DFT results

| compound | system | functional | result |
|---|---|---|---|
| gaseous CCl3O⁺ | singlet, in loosely held pieces, cation of: trichloromethoxy radical | ωB97X-D3(BJ) | minimum interatomic separation between C and Cl 1.566 angstrom; distance between C and O 1.118 angstrom |
| gaseous CHCl=CHCl⁻ | doublet, much stretched, anion of: (Z)-1,2-dichloroethylene | ωB97X-D3(BJ) | minimum interatomic separation between C and Cl 1.840 angstrom; minimum interatomic separation between C and H 1.081 angstrom; r(C-C) 1.293 angstrom |